First-principles data

- Sr3In2P4 (Pnnm), (001) surface, 8.6 Å film: HSE electron affinity 2.92 eV
- KNaZnSe2 (C2/c), (001) surface, 10.8 Å film: r²SCAN+D3(BJ) electron affinity 2.24 eV